BaTiS4 (space group C2/c), (001) surface, 5.6 Å film by DFT-PBEsol => ionization potential (IP) 5.09 eV
monoclinic LiLa2ReO6 (space group #14), (010) surface plane, 5.7 Å film by DFT (r2SCAN) => ionization potential (IP) 4.92 eV
ScAg2InO4 (space group P-3m1), (11-20) surface, 8.1 Å film by DFT-PBEsol => ionization potential (IP) 4.91 eV
B-type yttrium sesquioxide, (001) surface plane, 14.0 Å film by r2SCAN+rVV10 => ionization potential (IP) 2.60 eV
monoclinic gadolinium digermanate (Gd2Ge2O7) (space group #12), (110) surface plane, 11.1 Å film by HSEsol => ionization potential (IP) 7.40 eV
Ga2Al3P5 (space group R3m), (11-20) surface, 5.8 Å film by hybrid DFT (HSE06) => ionization potential (IP) 6.05 eV
rhombohedral ordered Cd0.25Hg0.75Se0.5Te0.5 (space group #160), (11-20) surface plane, 11.2 Å film by DFT-PBEsol => ionization potential (IP) 5.09 eV
orthorhombic GaAl2PSb2 (space group #44), (100) surface plane, 6.3 Å film by DFT-PBEsol => ionization potential (IP) 5.13 eV